Calculated properties

beta-trisilicon tetranitride in P6_3/m, complex formed by a P dopant on a Si site and a P dopant on a Si site, charge -1, spin 1/2, about C1 symmetry, nucleus: Si with 4 N at 1.72 to 1.74 Å, 2.59 Å from the atom with the most spin
functional: DD-PBE0 on HSE06 geometries
remark: this charge is never the stable one
net spin on the atom (in its Voronoi cell): 0.042 electrons